{"compound": "Si(100)-(2×1), with one Br on each dimer atom", "system": "C atom (in C2H6In; bonded to 3 H and In; one of 2 alike) of reacted InMe3 (split into C2H6BrIn (with Br from the slab, with no bond to the surface) and CH3 (on Si)), coverage 0.85 per nm²", "method": "HSE06 ΔSCF on r²SCAN+rVV10 geometries", "remark": "not checked against measurements; other products may be lower", "EB(C 1s) − EB(C 1s, C bonded to 3 H and In in gas-phase InMe3) [eV]": -0.80}
{"compound": "α-cristobalite SiO2(101) surface with 4.9 F atoms per nm²", "system": "C atom (bonded to H and 2 C; one of 3 alike) of intact adsorbed pyridine, coverage 0.61 per nm²", "method": "HSE06 ΔSCF on r²SCAN+rVV10 geometries", "remark": "not checked against measurements", "core-level C 1s binding-energy shift relative to C bonded to H and 2 C in gaseous pyridine, a mean over 3 such atoms [eV]": 0.89}
{"compound": "hydroxylated α-Al2O3(0001), with 5.1 terminal OH and 5.1 bridging OH per nm²", "system": "C atom (in C9H17N2Zr; bonded to H, 2 C and Zr; one of 5 alike) of the adsorbed product of the step O-H* + ZrCp(NMe2)3 → O-Zr(C5H5)(NMe2)2* + HNMe2, coverage 0.73 per nm²", "method": "PBEsol ΔSCF on r²SCAN+rVV10 geometries", "remark": "not checked against measurements; the product may have lower forms", "ΔEB(C 1s) relative to C(H, 2 C, Zr) in gaseous ZrCp(NMe2)3 [eV]": 0.67}
{"compound": "HfO2(-111) (monoclinic, hydroxylated, 2.3 terminal OH + 2.3 bridging OH + 2.3 H2O per nm²)", "system": "C atom (in C2H6Ga; bonded to 3 H and Ga; one of 2 alike) of the adsorbed product of the step O-H* + GaMe3 → O-GaMe2* + CH4, coverage 0.76 per nm²", "method": "PBEsol ΔSCF on r²SCAN+rVV10 geometries", "remark": "not checked against measurements; the product may have lower forms", "shift in carbon 1s binding energy from that of carbon bonded to 3 H and Ga in trimethylgallium vapour [eV]": -0.99}